Calculated properties

Au, Ag_Au defect, 12.5% Ag-doped
functional: LAK
density of states within about 0.4 eV of the Fermi level: 0.294 states/eV per atom

Sc3Au2CuZn3 in P31m, neutral H interstitial, 27-atom cell
functional: r²SCAN+SOC
density of states within about 0.4 eV of the Fermi level: 0.566 states/eV per atom

Y5AgSe4 in C2/m, monoclinic
functional: r2SCAN meta-GGA
density of states within about 0.4 eV of the Fermi level: 0.460 states/eV per atom

MoSi2-type Ti2Pd in I4/mmm, tetragonal, W_Pd defect, 1 of 9 replaced
functional: DFT-LDA
density of states within about 0.4 eV of the Fermi level: 0.879 states/eV per atom

MnRuBi2P2 in Pm, monoclinic
functional: PBEsol+SOC
density of states within about 0.4 eV of the Fermi level: 0.602 states/eV per atom
largest spin moment on one atom: 2.808 μB
largest orbital moment on one atom, in size: 0.012 μB

B20 NiSi in P213, Be substituting for Si, 25% Be
functional: HSE06 hybrid DFT
density of states within about 0.4 eV of the Fermi level: 0.239 states/eV per atom

Zr5TiN6 in P-3m1, trigonal, neutral V_N defect (site 2 of 3), 36-atom supercell
functional: r²SCAN+rVV10
density of states within about 0.4 eV of the Fermi level: 0.355 states/eV per atom

Sc3Ru2Ni in P4/mmm, tetragonal, neutral Sc_Ru defect, 24-atom supercell
functional: r²SCAN+SOC
remark: doubtful
density of states within about 0.4 eV of the Fermi level: 0.468 states/eV per atom

Pd3Ag2Al in C2/m, monoclinic, neutral V_Pd defect (13-fold site), 36-atom supercell
functional: r2SCAN meta-GGA
density of states within about 0.4 eV of the Fermi level: 0.262 states/eV per atom

Ni4Ag3In3 in P-3m1, trigonal, neutral Ni_i defect, 30-atom supercell
functional: HSE12s
density of states within about 0.4 eV of the Fermi level: 0.364 states/eV per atom

La2Rh4AlGe3 in P-4m2, tetragonal, neutral V_Ge defect (4-fold site), 30-atom supercell
functional: rev-vdW-DF2
density of states within about 0.4 eV of the Fermi level: 0.524 states/eV per atom

TiAu8 in I4/mmm, Cu substituting for Au (next to 11 Au and 1 Ti), 1 in 24
functional: r2SCAN meta-GGA
density of states within about 0.4 eV of the Fermi level: 0.636 states/eV per atom